GeCl4 adsorbed on OH-terminated amorphous HfO2 (6.7 OH nm⁻²), coverage 0.84 per nm², reacted: split into GeCl3 (on O) and Cl (on Hf), 1 Ge-Cl bond opened
functional: RPBE-D3//r²SCAN+rVV10
remark: not checked against measurements; one small patch, and a learned potential made the glass; other products may be lower
ΔE_ads, reactive, from the gas phase (exothermic < 0): -1.24 eV

Sn(NMe2)4 adsorbed on amorphous SiO2 with 4.1 OH per nm², coverage 0.69 per nm², reacted: SnC8H25N4 (with H from the surface, on O)
functional: r²SCAN+rVV10
remark: this method missed its lab check; one small patch, and a learned potential made the glass; the surface is metastable, as it has a lower form; other products may be lower
ΔE_ads, reactive, from the gas phase (exothermic < 0): -2.17 eV

hexafluorobutadiene adsorbed on Ge(100)-(2×1), with one H on each dimer atom, coverage 0.78 per nm², reacted: C4HF6 (with H from the surface, on Ge), 1 C-F bond opened and 1 C-F bond formed
functional: HSE06-D3//r²SCAN+rVV10
remark: not checked against measurements; other products may be lower
ΔE_ads, reactive, from the gas phase (exothermic < 0): -2.42 eV

SiI4 on the bare tungsten (110) surface, coverage 0.88 per nm², reacted: split into Si (on W) and 4 × I (on W), 4 I-Si bonds opened
functional: rev-vdW-DF2
remark: the same calculation in r2SCAN+rVV10 missed its lab check
ΔE_ads, reactive, from the gas phase (exothermic < 0): -8.43 eV

Hf(NMe2)4 adsorbed on GaN(0001), with OH on three in four of the top Ga atoms and H2O on the rest, coverage 0.95 per nm², reacted: split into HfC6H19N3 (with H from the surface, on O) and C2H7N (with H from the surface, unbound), 1 Hf-N bond opened
functional: RPBE-D3//r²SCAN+rVV10
remark: not checked against measurements; the slab has an unscreened polarization field; the surface is metastable, as it has a lower form; other products may be lower
ΔE_ads, reactive, from the gas phase (exothermic < 0): -3.06 eV

SiCl4 adsorbate on a bare α-Al2O3(0001) slab, coverage 0.73 per nm², reacted: split into SiCl3 (on Al and O) and Cl (on Al), 1 Si-Cl bond opened
functional: r²SCAN+rVV10
remark: not checked against measurements; other products may be lower
ΔE_ads, reactive, from the gas phase (exothermic < 0): -2.23 eV

H2S/TiC(100), clean surface, coverage 0.82 per nm², reacted: split into SH (on C and Ti) and H (on C), 1 S-H bond opened
functional: r²SCAN+rVV10
remark: this method missed its lab check; other products may be lower
ΔE_ads, reactive, from the gas phase (exothermic < 0): -1.13 eV

SiHCl3 adsorbed on OH-terminated amorphous InGaZnO4 (6.9 OH nm⁻²), coverage 0.86 per nm², reacted: split into SiHCl2 (on O) and Cl (on Ga), 1 Si-Cl bond opened
functional: rev-vdW-DF2//r²SCAN+rVV10
remark: not checked against measurements; one small patch, and a learned potential made the glass; the surface is metastable, as it has a lower form; other products may be lower
ΔE_ads, reactive, from the gas phase (exothermic < 0): -1.91 eV

SiH2(NMe2)2 adsorbed on Ru(0001), with a quarter layer of O in hcp hollows (2×2), coverage 0.99 per nm², reacted: split into SiC4H12N2 (on O and Ru) and 2 × H (on Ru), 2 Si-H bonds opened
functional: r²SCAN+rVV10
remark: not checked against measurements; other products may be lower
ΔE_ads, reactive, from the gas phase (exothermic < 0): -3.51 eV

RuCp2 adsorbed on bare NiSi(010), in the setting Pnma, whose b is the shortest axis, coverage 0.89 per nm², reacted: 2 of its C on 1 Si, its Ru on 1 Si, rearranged, and in the adsorbate 1 Ru-C and 1 C-H bonds opened and 1 Ru-H bond formed
functional: r²SCAN+rVV10
remark: not checked against measurements; the thin slab distorts; the surface is metastable, as it has a lower form; other products may be lower
ΔE_ads, reactive, from the gas phase (exothermic < 0): -1.81 eV

BCl3/wz-ZnO(10-10), hydroxylated (terminal OH: 3.0 nm⁻², bridging OH: 3.0 nm⁻², H2O: 3.0 nm⁻²), coverage 0.75 per nm², reacted: split into BOHCl2 (with OH from the surface, unbound) and Cl (on Zn), 1 B-Cl bond opened
functional: r²SCAN+rVV10
remark: not checked against measurements; other products may be lower
ΔE_ads, reactive, from the gas phase (exothermic < 0): -1.99 eV

InMe3 adsorbed on Si(100)-(2×1), with one H on each dimer atom, coverage 0.85 per nm², reacted: split into InCH3 (on Si) and 2 × CH3 (on Si), 2 In-C bonds opened
functional: ωB97M-V//r²SCAN+rVV10
remark: not checked against measurements; other products may be lower
ΔE_ads, reactive, from the gas phase (exothermic < 0): -1.59 eV

RuO4 on the bare Ta-terminated θ-TaN(0001) surface, coverage 1.12 per nm², reacted: split into Ru (on Ta) and 4 × O (on Ta), 4 Ru-O bonds opened
functional: vdW-DF2
remark: the same calculation in r2SCAN+rVV10 missed its lab check; the surface is metastable, as it has a lower form; other products may be lower
ΔE_ads, reactive, from the gas phase (exothermic < 0): -18.24 eV

SiCl4 on the unpassivated (111) face of bixbyite-phase Y2O3, coverage 0.52 per nm², reacted: split into SiCl3 (on O) and Cl (on Y), 1 Si-Cl bond opened
functional: rev-vdW-DF2//r²SCAN+rVV10
remark: not checked against measurements; other products may be lower
ΔE_ads, reactive, from the gas phase (exothermic < 0): -3.67 eV

CF2 adsorbed on Si0.5Ge0.5(100)-(2×1), with one Cl on each dimer atom, coverage 0.82 per nm², reacted: its C on 1 Ge and 1 Si, inserted into a surface bond, and in the surface 1 Ge-Si bond opened
functional: ωB97M-V//r²SCAN+rVV10
remark: not checked against measurements; one random arrangement of the alloy; other products may be lower
ΔE_ads, reactive, from the gas phase (exothermic < 0): -2.03 eV

AlMe2Cl adsorbed on bare rutile SnO2(110), coverage 0.78 per nm², reacted: split into AlCH3Cl (on O) and CH3 (on O), 1 Al-C bond opened
functional: rev-vdW-DF2//r²SCAN+rVV10
remark: not checked against measurements; electrons probably enter the slab's conduction band, so it's sensitive to the cell and method; depends on the slab's thickness; counts from the monomer, though the vapour can be largely dimers; other products may be lower
ΔE_ads, reactive, from the gas phase (exothermic < 0): -4.42 eV

Cl2 adsorbed on a freestanding MoS2 monolayer with one S vacancy per 16 top-layer S sites, coverage 0.72 per nm², reacted: split into Cl (unbound) and Cl (on Mo), 1 Cl-Cl bond opened
functional: RPBE-D3//r²SCAN+rVV10
remark: not checked against measurements; other products may be lower
ΔE_ads, reactive, from the gas phase (exothermic < 0): -2.13 eV

SiH2I2 adsorbed on the clean Si-Co-Si-terminated CoSi2(111) surface, coverage 0.91 per nm², reacted: split into SiH2 (on Co and Si) and 2 × I (on Co and Si), 2 I-Si bonds opened
functional: rev-vdW-DF2
remark: not checked against measurements; other products may be lower
ΔE_ads, reactive, from the gas phase (exothermic < 0): -2.42 eV

CF2 adsorbed on bare anatase TiO2(101), coverage 0.86 per nm², reacted: split into CF (on O and Ti) and F (on Ti), 1 C-F bond opened
functional: RPBE-D3//r²SCAN+rVV10
remark: not checked against measurements; other products may be lower
ΔE_ads, reactive, from the gas phase (exothermic < 0): -2.00 eV

BuSH adsorbed on bare β-Mo2N(001), coverage 0.69 per nm², reacted: split into C4H9S (on Mo) and H (on Mo), 1 S-H bond opened
functional: vdW-DF2
remark: the same calculation in r2SCAN+rVV10 missed its lab check; the surface is metastable, as it has a lower form; other products may be lower
ΔE_ads, reactive, from the gas phase (exothermic < 0): -2.05 eV

FNO on the bare copper (111) surface, coverage 1.14 per nm², reacted: split into F (on Cu) and NO (on Cu), 1 F-N bond opened
functional: r²SCAN+rVV10
remark: this method missed its lab check
ΔE_ads, reactive, from the gas phase (exothermic < 0): -2.35 eV

HCl/TaC(100), clean surface, coverage 0.78 per nm², reacted: split into Cl (on Ta) and H (on Ta), 1 Cl-H bond opened
functional: rev-vdW-DF2
remark: the same calculation in r2SCAN+rVV10 missed its lab check; other products may be lower
ΔE_ads, reactive, from the gas phase (exothermic < 0): -1.58 eV

AlMe3 adsorbed on bare bixbyite In2O3(111), coverage 0.56 per nm², reacted: split into AlCH3 (on O) and C2H6 (unbound), 2 Al-C bonds opened and 1 C-C bond formed
functional: r²SCAN+rVV10
remark: not checked against measurements; electrons probably enter the slab's conduction band, so it's sensitive to the cell and method; counts from the monomer, though the vapour can be largely dimers; other products may be lower
ΔE_ads, reactive, from the gas phase (exothermic < 0): -4.35 eV

InCl3 adsorbed on bare Ir(111), coverage 0.98 per nm², reacted: split into InCl2 (on Ir) and Cl (on Ir), 1 In-Cl bond opened
functional: r²SCAN+rVV10
remark: this method missed its lab check; counts from the monomer, though the vapour can be largely dimers; other products may be lower
ΔE_ads, reactive, from the gas phase (exothermic < 0): -3.03 eV

(3-dimethylaminopropyl)dimethylindium adsorbed on bare β-Ga2O3(010), coverage 0.73 per nm², reacted: split into InC6H15N (on Ga and O) and CH3 (on Ga), 1 In-C bond opened
functional: RPBE-D3//r²SCAN+rVV10
remark: not checked against measurements; the surface is metastable, as it has a lower form; other products may be lower
ΔE_ads, reactive, from the gas phase (exothermic < 0): -2.91 eV

InMe3 adsorbed on bare TiN(111), ending in Ti, coverage 1.08 per nm², reacted: split into InCH3 (on Ti) and 2 × CH3 (on Ti), 2 In-C bonds opened
functional: rev-vdW-DF2
remark: the same calculation in r2SCAN+rVV10 missed its lab check; the program warned about an electronic state; may include a change of the slab's magnetic state
ΔE_ads, reactive, from the gas phase (exothermic < 0): -5.77 eV

AlEt3 adsorbed on bare Cu2O(111), coverage 0.81 per nm², reacted: split into AlC4H10 (on Cu and O) and C2H5O (with O from the surface, unbound), 1 Al-C bond opened
functional: HSE06-D3//r²SCAN+rVV10
remark: not checked against measurements; counts from the monomer, though the vapour can be largely dimers; the surface is metastable, as it has a lower form; other products may be lower
ΔE_ads, reactive, from the gas phase (exothermic < 0): -4.71 eV

Sn(NMe2)4 adsorbed on bare AlN(10-10), coverage 0.59 per nm², reacted: split into SnC4H12N2 (on Al and N), C2H6N (on Al and N) and C2H6N (on Al), 2 Sn-N and 1 C-H bonds opened and 1 N-H bond formed
functional: HSE06-D3//r²SCAN+rVV10
remark: not checked against measurements; other products may be lower
ΔE_ads, reactive, from the gas phase (exothermic < 0): -6.93 eV

MeSH adsorbed on bare Co(0001), coverage 1.19 per nm², reacted: split into CH3S (on Co) and H (on Co), 1 S-H bond opened
functional: RPBE
remark: the same calculation in r2SCAN+rVV10 missed its lab check; other products may be lower
ΔE_ads, reactive, from the gas phase (exothermic < 0): -1.35 eV

atomic O adsorbed on diamond(111), with one H on each top C atom, coverage 1.14 per nm², reacted: OH (with H from the surface, on C)
functional: RPBE-D3//r²SCAN+rVV10
remark: not checked against measurements; other products may be lower
ΔE_ads, reactive, from the gas phase (exothermic < 0): -4.33 eV

SiHMe3 adsorbed on bare Pt(111), coverage 0.94 per nm², reacted: split into SiC3H9 (on Pt) and H (on Pt), 1 Si-H bond opened
functional: rev-vdW-DF2
remark: the same calculation in r2SCAN+rVV10 missed its lab check; other products may be lower
ΔE_ads, reactive, from the gas phase (exothermic < 0): -1.93 eV